{"formula": "GaAl3P4", "sg": "No. 215", "case": "Ga-site Co, an ordered alloy", "xc": "DFT-HSE06", "remark": "this method missed its lab check on levels", "zero-phonon line energy E_ZPL for capture of an electron by the defect with charge 0 [eV]": 1.98, "lattice reorganization energy λ (e⁻ capture, initial q = 0) [eV]": 0.19, "average vibrational quantum for electron capture by a centre of charge 0 [meV]": 40, "lower-bound estimate of the Huang–Rhys parameter S for electron trapping in charge state 0": 4.8, "classical nonradiative multiphonon (NMP) barrier for electron capture in charge state 0 [eV]": 4.15, "luminescence band maximum for radiative capture of an electron by the defect with charge 0 [eV]": 1.79}
{"formula": "reaction Ru(cymene)(chd)* → Ru(cyclo[CH2CHCHCHCHCH])(cymene)* + H* on Ru(10-15) precovered with 5.9 NH per nm²", "case": "1.69 nm² cell, chd: 1,3-cyclohexadiene, cymene: p-cymene", "xc": "harmonic transition-state theory on r2SCAN+rVV10//rev-vdW-DF2", "remark": "the same calculation in rev-vdW-DF2 missed its lab check on clean surfaces' barriers; the layer rearranges into a higher form than its reference, and a lower one may exist; an adsorbate's ring lies on the surface, and has nearly left its metal; an adsorbed state may be short-lived; the search may have missed a lower arrangement of the layer; may be too fast, as any rise to the separated fragments isn't counted", "log10(kf/s⁻¹) at 200 °C": 10.5, "log10(kf/s⁻¹) at 300 °C": 11.0, "log10(kf/s⁻¹) at 400 °C": 11.3}